Calculated properties

Q: What does PBEsol+U give for ScFeBi2O6 (#123)?
A: The magnetic moment is 0.3 μB/atom.

Q: What does r2SCAN give for Ni5Lu (#191) (+2% uniaxial strain along [1-100])?
A: The magnetic moment is 0.3 μB/atom.